First-principles data

With HSE06 on r2SCAN+rVV10 geometries, we obtain for Si in place of Hf at the 180° domain wall on (010) in polar orthorhombic (Pca21) HfO2 (with the tetragonal pattern kept and the polar layers in register, at -2% biaxial strain across the polar axis, charge 0, defect at (0, 0, 0) of the non-polar parent's cell, one defect per 52 Å² of wall) (remark: not checked against measurements) an absolute difference in defect energy between the two domains of 0.001 eV.

Calculations on Si(Hf) substitutional point defect at the 180° domain wall with (010) wall plane in FE orthorhombic Pca2_1 Hf$_{0.5}$Zr$_{0.5}$O$_2$ (tetragonal pattern kept, polar layers in register, cations ordered in planes alternating along c, -1% biaxial strain across the polar axis, charge 0, defect at (0, 0, 0) of the non-polar parent cell, one defect per 53 Å² of wall) with PBEsol on r2SCAN+rVV10 geometries (remark: not checked against measurements) yield an absolute difference in defect energy between the two domains of 0.000 eV.